Calculated properties

Crystal & Space group & System & Theory & Result \\
\hline
PtNi2 & C2/m, monoclinic & Pd_Ni center (next to 8 Ni and 4 Pt), site fraction 1/24 & r²SCAN & DOS near EF (about ±0.4 eV) 1.071 states/eV per atom; near-EF spin polarization -68.35 %; net spin magnetisation per cell 24.6 μB; maximum local spin moment 0.938 μB \\
Pd9AuSn2 & P4/mmm, tetragonal & neutral Sn_Pd center (site 1 of 4), calculated in a cell of 24 atoms & r2SCAN+D3(BJ)-ATM & DOS near EF (about ±0.4 eV) 0.480 states/eV per atom \\